First-principles data

Within r2SCAN, H at an interstitial site in a-Ga2O3 (q = +1, O–H group with O–Ga = 1.88, 1.94 Å and H···O = 2.17 Å to the next O) (remark: a learned potential made the glass; this method's wavenumbers just missed their lab check) is found to have a ν_O-H (harmonic) of 3550 1/cm, an O-H bond length of 0.976 Å and a net atomic charge of H from Bader analysis of 0.63 e.
H_i in a-In-Ga-Zn-O (In:Ga:Zn = 1:3:6) (charge +1, hydroxyl O bonded to Zn at 2.00, 2.12 and 2.19 Å, next O at 1.9 Å from H) was studied in r2SCAN (remark: a learned potential made the glass; this method's wavenumbers just missed their lab check), where its ν_O-H (harmonic) equals 3277 1/cm, its O-H bond length equals 0.990 Å and its net atomic charge of H from Bader analysis equals 0.61 e.
H interstitial in amorphous In-Si-O (In:Si = 5:1) (q = +1, O–H group with O–In = 2.12, 2.17 Å and H···O = 1.74 Å to the next O) was studied in r2SCAN (remark: a learned potential made the glass; this method's wavenumbers just missed their lab check), where its ν_O-H (harmonic) equals 3155 1/cm, its O-H bond length equals 0.994 Å and its net atomic charge of H from Bader analysis equals 0.62 e.
Within r2SCAN, H_i in a-In-Ga-Zn-O (In:Ga:Zn = 3:2:1) (charge state -1, H forms a hydroxyl on an O with two Ga neighbours (1.96, 1.98 Å) and one In (2.42 Å), nearest other O 1.57 Å from H) (remark: a learned potential made the glass; this method's wavenumbers just missed their lab check) is found to have a ν_O-H (harmonic) of 2646 1/cm, an O-H bond length of 1.019 Å and a net atomic charge of H from Bader analysis of 0.61 e.
interstitial H in amorphous In-Ga-Zn oxide (In:Ga:Zn = 4:1:1) (charge -1, as a hydroxyl whose O is bonded to Ga at 1.94 Å, In at 2.20 Å, In at 2.32 Å, with the next O 1.58 Å from H) was studied in r2SCAN (remark: a learned potential made the glass; this method's wavenumbers just missed their lab check), where its ν_O-H (harmonic) equals 2667 1/cm, its O-H bond length equals 1.019 Å and its net atomic charge of H from Bader analysis equals 0.63 e.
Within r2SCAN, H_i in a-In-Ga-Zn-O (In:Ga:Zn = 1:1:4) (Q = +1, μ_3-hydroxo, r(M–O) = 1.99, 2.17, 2.27 Å for M = Zn, In, Ga, shortest r(H···O′) = 1.81 Å) (remark: a learned potential made the glass; this method's wavenumbers just missed their lab check) is found to have a ν_O-H (harmonic) of 3390 1/cm, an O-H bond length of 0.982 Å and a net atomic charge of H from Bader analysis of 0.61 e.
Within r2SCAN, H interstitial in amorphous In-Ga-O (In:Ga = 1:2) (charge +1 (hydroxyl), O–Ga bond length 1.97 Å, O–In 2.21 and 2.42 Å, H to next O 1.69 Å) (remark: a learned potential made the glass; this method's wavenumbers just missed their lab check) is found to have a ν_O-H (harmonic) of 3129 1/cm, an O-H bond length of 0.995 Å and a net atomic charge of H from Bader analysis of 0.61 e.
H interstitial in amorphous In-Ga-O (In:Ga = 1:1) (q = +1, hydroxyl with O–Ga = 1.86 Å and O–In = 2.14 Å, next O at 1.46 Å from H) was studied in r2SCAN (remark: a learned potential made the glass; this method's wavenumbers just missed their lab check), where its ν_O-H (harmonic) equals 2337 1/cm, its O-H bond length equals 1.038 Å and its net atomic charge of H from Bader analysis equals 0.64 e.
Within r2SCAN, H interstitial in amorphous In-Zn-O (In:Zn = 1:2) (charge +1 (hydroxyl), O–Zn bond length 2.02 Å, O–In 2.15 and 2.26 Å, H to next O 1.65 Å) (remark: a learned potential made the glass; this method's wavenumbers just missed their lab check) is found to have a ν_O-H (harmonic) of 2959 1/cm, an O-H bond length of 1.003 Å and a net atomic charge of H from Bader analysis of 0.61 e.
H interstitial in amorphous In-Zn-O (In:Zn = 1:3) (q = +1, hydroxyl with O–Zn = 1.94 Å and O–In = 2.06 Å, next O at 1.66 Å from H) was studied in r2SCAN (remark: a learned potential made the glass; this method's wavenumbers just missed their lab check), where its ν_O-H (harmonic) equals 3018 1/cm, its O-H bond length equals 0.999 Å and its net atomic charge of H from Bader analysis equals 0.62 e.
Within r2SCAN, interstitial H in amorphous In-Ga-Sn-Zn oxide (In:Ga:Sn:Zn = 2:1:1:2) (q = +1, O–H group with O–In = 2.17, 2.19 Å and H···O = 1.97 Å to the next O) (remark: a learned potential made the glass; this method's wavenumbers just missed their lab check) is found to have a ν_O-H (harmonic) of 3618 1/cm, an O-H bond length of 0.971 Å and a net atomic charge of H from Bader analysis of 0.58 e.
Within r2SCAN, H interstitial in amorphous In-Zn-O (In:Zn = 1:1) (charge state +1, H forms a hydroxyl on an O with two Zn neighbours (1.96, 2.05 Å) and one In (2.25 Å), nearest other O 2.06 Å from H) (remark: a learned potential made the glass; this method's wavenumbers just missed their lab check) is found to have a ν_O-H (harmonic) of 3535 1/cm, an O-H bond length of 0.976 Å and a net atomic charge of H from Bader analysis of 0.60 e.